Within HSE12s, the orthorhombic SnLa$_{3}$Sb$_{2}$ (010) surface (Immm) (9.7 Å film) is found to have a calculated E$_{g}$ of 0.00 eV. The (10-10) surface of MgAl2B6 (P6/mmm) (13.6 Å film) was studied in GGA-PBEsol, where its calculated E$_{g}$ equals 0.00 eV. Within r2SCAN meta-GGA, ZrSc2Sn (P4/mmm) is found to have a calculated E$_{g}$ of 0.00 eV. Within BEEF-vdW, tetragonal SnV (I4/mmm) is found to have a calculated E$_{g}$ of 0.00 eV. tetragonal PtCaBa (P4/nmm) was studied in GGA-PBEsol, where its calculated E$_{g}$ equals 0.00 eV. Ca2LaYGa4Ge4 (C2/m) was studied in r2SCAN meta-GGA, where its calculated E$_{g}$ equals 0.00 eV. Within optPBE-vdW, the rhombohedral TiZrHf$_{2}$N$_{4}$ (11$\bar{2}$0) surface (R$\bar{3}$m) (7.9 Å film) is found to have a calculated E$_{g}$ of 0.00 eV. SrMgAg (Pnma) was studied in HSE06 hybrid DFT, where its calculated E$_{g}$ equals 0.00 eV. A two-dimensional structure of hexagonal AlSe (P6$_{3}$mc) (1 layer) was studied in BLYP+D3(BJ), where its calculated E$_{g}$ equals 2.19 eV. Within HSE06 hybrid DFT, triclinic InCsBr$_{3}$ (P$\bar{1}$) is found to have a calculated E$_{g}$ of 3.64 eV. Within HSE06 hybrid DFT, the cubic SnInCu (110) surface (F$\bar{4}$3m) (13.4 Å film) is found to have a calculated E$_{g}$ of 0.00 eV. trigonal Al$_{3}$CuTi (P3m1) was studied in PBEsol+DMFT, where its calculated E$_{g}$ equals 0.00 eV. Within MVS, SrTl2P2 (C2/m) (remark: doubtful: so small a gap may close between the k-points) is found to have a calculated E$_{g}$ of 0.04 eV. Within GGA-PBEsol, orthorhombic ordered LaP$_{0.8}$As$_{0.2}$ (Immm) is found to have a calculated E$_{g}$ of 0.00 eV. tetragonal Li$_{4}$OCl$_{2}$ (I4/mmm) was studied in HSE06 hybrid DFT, where its calculated E$_{g}$ equals 6.74 eV. The (110) surface of Ag4Cu (Pmmm) (4.5 Å film) was studied in GGA-PBEsol, where its calculated E$_{g}$ equals 0.00 eV.